Simulation summary

Crystal  System  Functional  Remark  Length of the O–O bond to the surface [Å]  Bond length between adsorbate O and surface In [Å]  Height above the topmost non-hydrogen atom of the adsorbate-free surface [Å]
bare bixbyite In2O3(111)  O atom (bonded to O and In of the surface) of adsorbed atomic O, coverage 0.56 per nm²  r2SCAN+rVV10  a bond of the surface opens  1.48  2.06  0.8